| Compound | Space group | System | Functional | Result |
|---|---|---|---|---|
| delta-WN | P-6m2 | +1.5% uniaxial strain along [11-20] | MACE-MPA-0 (machine-learned potential) | E_strain 3.609 meV/atom; uniaxial stress (tension positive) 7.681 GPa |
| monoclinic BeZn₃Te₄ | Cm | +2% uniaxial strain along [001] | MACE-MPA-0 (machine-learned potential) | E_strain 2.174 meV/atom; uniaxial stress (tension positive) 1.251 GPa |
| tetragonal RbCdSb | P4/nmm | +1.2% biaxial strain in the (001) plane | DFT-r2SCAN | E_strain 1.230 meV/atom; ⟨σ_∥⟩ (tension positive) 0.537 GPa |
| monoclinic Mg₂Cd₃HgTe₆ | Cm | +3% biaxial strain in the (100) plane, other dimensions held | MACE-MPA-0 (machine-learned potential) | E_strain 14.09 meV/atom; ⟨σ_∥⟩ (tension positive) 2.010 GPa |
| monoclinic Zn₃S₂Se | Cc | -2.4% uniaxial strain along [100] | DFT (LDA) | E_strain 3.708 meV/atom; uniaxial stress (tension positive) -2.320 GPa |
| rhombohedral InGaAl₂O₆ | R3 | +3% uniaxial strain along [11-20] | DFT-PBEsol | E_strain 7.921 meV/atom; uniaxial stress (tension positive) 8.938 GPa |
| cubic BaSrZr₂O₆ | Fm3̄m | +1.12% shear strain between [110] and [001] | DFT-PBEsol | E_strain 0.471 meV/atom; shear stress 0.925 GPa |
| Ga3B3N5As | Cm | +0.8% uniaxial strain along [100] | DFT-PBE | E_strain 0.292 meV/atom; uniaxial stress (tension positive) 0.956 GPa |
| trigonal TlIn₂P₃ | P3m1 | +3% uniaxial strain along [1-100] | SevenNet-l3i5 (machine-learned potential) | E_strain 5.795 meV/atom; uniaxial stress (tension positive) 2.282 GPa |
| GeZrO4 | P21/m | +1% uniaxial strain along [010] | SevenNet-l3i5 (machine-learned potential) | E_strain 0.587 meV/atom; uniaxial stress (tension positive) 1.546 GPa |
| monoclinic InGa₃O₆ | Cm | +2.4% biaxial strain in the (100) plane | DFT-PBE | E_strain 5.900 meV/atom; ⟨σ_∥⟩ (tension positive) 3.252 GPa |
| β-Co | - | -0.5% uniaxial strain along [110] | PET-OMat-S (machine-learned potential) | E_strain 0.221 meV/atom; uniaxial stress (tension positive) -1.323 GPa |
| monoclinic HfTi₂NiSi₄ | Pm | -0.75% biaxial strain in the (100) plane | PET-OMat-S (machine-learned potential) | E_strain 1.093 meV/atom; ⟨σ_∥⟩ (tension positive) -1.444 GPa |
| Y6ScInN8 | P2/m | +1% biaxial strain in the (001) plane, other dimensions held | PET-OMat-S (machine-learned potential) | E_strain 3.395 meV/atom; ⟨σ_∥⟩ (tension positive) 3.767 GPa |
| tetragonal CuO | P4₂/mmc | -0.75% biaxial strain in the (001) plane | MACE-MPA-0 (machine-learned potential) | E_strain 0.681 meV/atom; ⟨σ_∥⟩ (tension positive) -1.308 GPa |
| Zn5S3Se2 | R3m | +1.5% biaxial strain in the (10-10) plane | DFT (LDA) | E_strain 3.571 meV/atom; ⟨σ_∥⟩ (tension positive) 2.081 GPa |